phonons at Γ and the response to a field (r2SCAN+rVV10) gives Sn$_{4}$AlNaGe in P1 (temperature: 900, bands: hse06, carriers: holes, doping: 19) a total (electronic + ionic) dielectric constant passed to AMSET of 18.7 and an effective polar optical phonon energy of 13 meV.
phonons at Γ and the response to a field (r2SCAN+rVV10) predicts that BiNaTeSe in R$\bar{3}$m has a total (electronic + ionic) dielectric constant passed to AMSET of 43.0 and an effective polar optical phonon energy of 20 meV.
phonons at Γ and the response to a field (r2SCAN) predicts that Bi$_{2}$SnMg$_{4}$Ca in Amm2 has a total (electronic + ionic) dielectric constant passed to AMSET of 22.2 and an effective polar optical phonon energy of 19 meV.
phonons at Γ and the response to a field (r2SCAN) gives CuAgSiTe$_{3}$ in Cc (temperature: 600, bands: hse06, carriers: holes, doping: 19) a total (electronic + ionic) dielectric constant passed to AMSET of 14.6 and an effective polar optical phonon energy of 21 meV.
phonons at Γ and the response to a field (r2SCAN+rVV10) predicts that AuSi$_{2}$P$_{3}$ in Cc (temperature: 600, bands: hse06, carriers: electrons, doping: 19) has a total (electronic + ionic) dielectric constant passed to AMSET of 17.3 and an effective polar optical phonon energy of 48 meV.
phonons at Γ and the response to a field (r2SCAN+rVV10) gives As2Te2Se in P21/c (temperature: 600, bands: hse06, carriers: electrons, doping: 19) a total (electronic + ionic) dielectric constant passed to AMSET of 16.9 and an effective polar optical phonon energy of 11 meV.
phonons at Γ and the response to a field (r2SCAN+rVV10) predicts that Sn$_{2}$Na$_{4}$Sb$_{2}$IBr in R3m (temperature: 600, bands: hse06, carriers: electrons, doping: 19) has a total (electronic + ionic) dielectric constant passed to AMSET of 12.5 and an effective polar optical phonon energy of 19 meV.
phonons at Γ and the response to a field (r2SCAN+rVV10) predicts that PtPbS in P2$_{1}$3 (temperature: 600, bands: hse06, carriers: holes, doping: 19) has a total (electronic + ionic) dielectric constant passed to AMSET of 43.1 and an effective polar optical phonon energy of 18 meV.
phonons at Γ and the response to a field (r2SCAN) predicts that AgNaSb$_{2}$ in Pna2$_{1}$ (temperature: 900, bands: hse06, carriers: electrons, doping: 19) has a total (electronic + ionic) dielectric constant passed to AMSET of 17.1 and an effective polar optical phonon energy of 13 meV.
phonons at Γ and the response to a field (r2SCAN+rVV10) gives Tl$_{2}$SiTe$_{2}$Se in P2$_{1}$/c (temperature: 600, bands: hse06, carriers: electrons, doping: 19) a total (electronic + ionic) dielectric constant passed to AMSET of 21.1 and an effective polar optical phonon energy of 11 meV.
phonons at Γ and the response to a field (r2SCAN) gives ZnBa$_{2}$N$_{2}$ in I4/mmm a total (electronic + ionic) dielectric constant passed to AMSET of 28.6 and an effective polar optical phonon energy of 35 meV.
phonons at Γ and the response to a field (r2SCAN) gives NbAu$_{2}$CuTeSe$_{3}$ in Cm (temperature: 600, bands: hse06, carriers: electrons, doping: 19) a total (electronic + ionic) dielectric constant passed to AMSET of 8.6 and an effective polar optical phonon energy of 16 meV.
phonons at Γ and the response to a field (r2SCAN) gives full-Heusler AlTaFe$_{2}$ in Fm$\bar{3}$m (temperature: 300, bands: hse06, carriers: electrons, doping: 19) a total (electronic + ionic) dielectric constant passed to AMSET of 48.8 and an effective polar optical phonon energy of 41 meV.
phonons at Γ and the response to a field (r2SCAN) predicts that Sn$_{2}$Zn$_{3}$K$_{2}$Sb$_{6}$ in I$\bar{4}$3m (temperature: 600, bands: hse06, carriers: holes, doping: 19) has a total (electronic + ionic) dielectric constant passed to AMSET of 26.2 and an effective polar optical phonon energy of 12 meV.
phonons at Γ and the response to a field (r2SCAN) gives Ga$_{4}$ZnFe$_{2}$Ge in Pnnm (temperature: 600, bands: hse06, carriers: holes, doping: 19) a total (electronic + ionic) dielectric constant passed to AMSET of 40.5 and an effective polar optical phonon energy of 33 meV.
phonons at Γ and the response to a field (r2SCAN) predicts that InO in I4/mmm (temperature: 900, bands: hse06, carriers: electrons, doping: 19) has a total (electronic + ionic) dielectric constant passed to AMSET of 10.2 and an effective polar optical phonon energy of 63 meV.
phonons at Γ and the response to a field (r2SCAN) gives InAu$_{2}$TlTe$_{4}$ in I222 (temperature: 600, bands: hse06, carriers: holes, doping: 19) a total (electronic + ionic) dielectric constant passed to AMSET of 13.4 and an effective polar optical phonon energy of 12 meV.
phonons at Γ and the response to a field (r2SCAN+rVV10) predicts that BiLiCs$_{2}$ in P6$_{3}$/mmc (temperature: 600, bands: hse06, carriers: holes, doping: 19) has a total (electronic + ionic) dielectric constant passed to AMSET of 10.7 and an effective polar optical phonon energy of 13 meV.
phonons at Γ and the response to a field (r2SCAN) gives Hg$_{2}$As$_{3}$P in P2$_{1}$ (temperature: 600, bands: hse06, carriers: holes, doping: 19) a total (electronic + ionic) dielectric constant passed to AMSET of 19.3 and an effective polar optical phonon energy of 9 meV.
phonons at Γ and the response to a field (r2SCAN) gives Sn$_{4}$GaTlRb$_{2}$ in Cc (temperature: 600, bands: hse06, carriers: holes, doping: 19) a total (electronic + ionic) dielectric constant passed to AMSET of 32.9 and an effective polar optical phonon energy of 7 meV.
phonons at Γ and the response to a field (r2SCAN) predicts that TlW3Re3Se8 in R3 (temperature: 900, bands: hse06, carriers: electrons, doping: 19) has a total (electronic + ionic) dielectric constant passed to AMSET of 15.9 and an effective polar optical phonon energy of 9 meV.
phonons at Γ and the response to a field (r2SCAN+rVV10) gives PbZrS3 in Pnma (temperature: 600, bands: hse06, carriers: electrons, doping: 19) a total (electronic + ionic) dielectric constant passed to AMSET of 68.7 and an effective polar optical phonon energy of 35 meV.
phonons at Γ and the response to a field (r2SCAN) gives chalcopyrite SnMgSb$_{2}$ (temperature: 900, bands: hse06, carriers: holes, doping: 19) a total (electronic + ionic) dielectric constant passed to AMSET of 13.8 and an effective polar optical phonon energy of 24 meV.
phonons at Γ and the response to a field (r2SCAN) gives pyrite PtN$_{2}$ (temperature: 600, bands: hse06, carriers: electrons, doping: 21) a total (electronic + ionic) dielectric constant passed to AMSET of 19.2 and an effective polar optical phonon energy of 54 meV.
phonons at Γ and the response to a field (r2SCAN+U) predicts that NiBi$_{2}$O$_{4}$ in P4/ncc (temperature: 600, bands: hse06, carriers: holes, doping: 19) has a total (electronic + ionic) dielectric constant passed to AMSET of 19.5 and an effective polar optical phonon energy of 42 meV.
phonons at Γ and the response to a field (r2SCAN+rVV10) predicts that SnGeS$_{2}$ in P2$_{1}$/m has a total (electronic + ionic) dielectric constant passed to AMSET of 24.7 and an effective polar optical phonon energy of 31 meV.
phonons at Γ and the response to a field (r2SCAN) gives Te$_{8}$Se in C2 (temperature: 300, bands: hse06, carriers: holes, doping: 19) a total (electronic + ionic) dielectric constant passed to AMSET of 24.0 and an effective polar optical phonon energy of 12 meV.
phonons at Γ and the response to a field (r2SCAN) gives L21 TiFe$_{2}$Si (temperature: 900, bands: hse06, carriers: holes, doping: 19) a total (electronic + ionic) dielectric constant passed to AMSET of 49.1 and an effective polar optical phonon energy of 55 meV.
phonons at Γ and the response to a field (r2SCAN) predicts that Ba2SrC4N2 in P21/c (temperature: 900, bands: hse06, carriers: electrons, doping: 19) has a total (electronic + ionic) dielectric constant passed to AMSET of 16.8 and an effective polar optical phonon energy of 34 meV.
phonons at Γ and the response to a field (r2SCAN) predicts that CdZn2O3 in Cc has a total (electronic + ionic) dielectric constant passed to AMSET of 10.8 and an effective polar optical phonon energy of 62 meV.
phonons at Γ and the response to a field (r2SCAN+rVV10) gives ZnCdAs$_{4}$ in F222 (temperature: 600, bands: hse06, carriers: electrons, doping: 19) a total (electronic + ionic) dielectric constant passed to AMSET of 18.6 and an effective polar optical phonon energy of 15 meV.
phonons at Γ and the response to a field (r2SCAN) predicts that Sc3Cu3Sb4 in I-43d (temperature: 300, bands: hse06, carriers: holes, doping: 19) has a total (electronic + ionic) dielectric constant passed to AMSET of 44.1 and an effective polar optical phonon energy of 20 meV.